Calculated properties

Formula; System; Theory; Remark; Transition level above valence band (+3/+2) [eV]; Transition level below conduction band (+3/+2) [eV]; Transition level above valence band (+2/+1) [eV]; Transition level below conduction band (+2/+1) [eV]; Transition level above valence band (+1/0) [eV]; Transition level below conduction band (+1/0) [eV]
4H-SiC; Li_{C}, 2a site at (0, 0, 0.19); hybrid DFT (HSE06); further charges may be stable; 1.34; 1.80; 1.46; 1.68; 2.04; 1.11